Simulation summary

We ran SevenNet-0 (machine-learned potential) on BaZn$_{2}$O$_{3}$ in Immm, no. 71 (lattice parameters set to SrZn$_{2}$O$_{3}$ values) and found that its Voigt–Reuss–Hill shear modulus is 57.60 GPa, its E$_{Hill}$ is 154.4 GPa, its ν$_{VRH}$ is 0.340, its longitudinal acoustic velocity (polycrystalline average) is 5.888 km s⁻¹, its v$_{t}$ (polycrystal) is 2.898 km s⁻¹ and its Debye temperature from elastic constants is 414.6 K.
We ran HSE06 on TaFe$_{4}$Zn in F$\bar{4}$3m, no. 216 (remark: doubtful) and found that its Voigt–Reuss–Hill shear modulus is 39.58 GPa, its E$_{Hill}$ is 107.5 GPa, its single-crystal elastic constant C11 is 139.2 GPa, its single-crystal elastic constant C12 is 120.1 GPa, its single-crystal elastic constant C44 is 91.18 GPa and its ν$_{VRH}$ is 0.358.
We ran WC on CsYbBr$_{3}$ in Pm$\bar{3}$m, no. 221 and found that its Voigt–Reuss–Hill shear modulus is 12.26 GPa, its E$_{Hill}$ is 31.84 GPa, its single-crystal elastic constant C11 is 58.69 GPa, its single-crystal elastic constant C12 is 10.27 GPa, its single-crystal elastic constant C44 is 7.48 GPa and its ν$_{VRH}$ is 0.299.
When NbSn3S7Se in R3m is calculated with MACE-MPA-0 (machine-learned potential), the Voigt–Reuss–Hill shear modulus is 21.88 GPa, the E$_{Hill}$ is 55.14 GPa, the single-crystal elastic constant C11 is 70.65 GPa, the single-crystal elastic constant C12 is 22.80 GPa, the single-crystal elastic constant C13 is 19.08 GPa and the single-crystal elastic constant C33 is 82.10 GPa.
We ran r2SCAN on LaAg$_{6}$Si$_{2}$ in P4/mmm, no. 123 (remark: doubtful) and found that its Voigt–Reuss–Hill shear modulus is 32.36 GPa, its E$_{Hill}$ is 87.39 GPa, its single-crystal elastic constant C33 is 114.5 GPa, its ν$_{VRH}$ is 0.350, its longitudinal acoustic velocity (polycrystalline average) is 4.115 km s⁻¹ and its v$_{t}$ (polycrystal) is 1.975 km s⁻¹.
We ran MACE-MPA-0 (machine-learned potential) on Zr$_{2}$FeIr in P4/mmm, no. 123 and found that its Voigt–Reuss–Hill shear modulus is 49.41 GPa, its E$_{Hill}$ is 133.3 GPa, its single-crystal elastic constant C11 is 215.4 GPa, its single-crystal elastic constant C12 is 110.1 GPa, its single-crystal elastic constant C13 is 117.6 GPa and its single-crystal elastic constant C33 is 206.4 GPa.
We ran MACE-MPA-0 (machine-learned potential) on Cu$_{2}$ZnGeSTe$_{3}$ in Cm, no. 8 and found that its Voigt–Reuss–Hill shear modulus is 19.09 GPa, its E$_{Hill}$ is 50.62 GPa, its ν$_{VRH}$ is 0.326, its longitudinal acoustic velocity (polycrystalline average) is 3.676 km s⁻¹, its v$_{t}$ (polycrystal) is 1.869 km s⁻¹ and its Debye temperature from elastic constants is 211.0 K.
When tin(IV) sulfide in R$\bar{3}$m, no. 166 (lattice parameters set to SnSe$_{2}$ values) is calculated with rev-vdW-DF2, the Voigt–Reuss–Hill shear modulus is 11.68 GPa, the E$_{Hill}$ is 26.52 GPa, the single-crystal elastic constant C11 is 74.89 GPa, the single-crystal elastic constant C12 is 14.86 GPa and the single-crystal elastic constant C13 is 0.27 GPa.
We ran MACE-MPA-0 (machine-learned potential) on Ru5InAl4 in P4/mmm and found that its Voigt–Reuss–Hill shear modulus is 104.7 GPa, its E$_{Hill}$ is 263.3 GPa, its single-crystal elastic constant C11 is 315.2 GPa, its single-crystal elastic constant C12 is 104.3 GPa, its single-crystal elastic constant C13 is 121.3 GPa and its single-crystal elastic constant C33 is 306.4 GPa.
When In$_{2}$GaBP$_{4}$ in I$\bar{4}$2m, no. 121 (lattice parameters set to In$_{2}$GaBAs$_{4}$ values) is calculated with PET-OMAD-S (machine-learned potential), the Voigt–Reuss–Hill shear modulus is 36.71 GPa, the E$_{Hill}$ is 87.25 GPa, the single-crystal elastic constant C11 is 81.65 GPa, the single-crystal elastic constant C12 is 26.19 GPa, the single-crystal elastic constant C13 is 28.80 GPa and the single-crystal elastic constant C33 is 89.77 GPa.
When RbBeP in P63/mmc is calculated with PBEsol, the Voigt–Reuss–Hill shear modulus is 34.68 GPa, the E$_{Hill}$ is 83.28 GPa, the single-crystal elastic constant C11 is 124.9 GPa, the single-crystal elastic constant C12 is 29.22 GPa and the single-crystal elastic constant C13 is 8.58 GPa.
We ran MACE-MPA-0 (machine-learned potential) on SnPd$_{3}$Te$_{6}$ in R3m, no. 160 and found that its Voigt–Reuss–Hill shear modulus is 16.01 GPa, its E$_{Hill}$ is 42.74 GPa, its ν$_{VRH}$ is 0.335, its longitudinal acoustic velocity (polycrystalline average) is 2.876 km s⁻¹, its v$_{t}$ (polycrystal) is 1.433 km s⁻¹ and its Debye temperature from elastic constants is 162.3 K.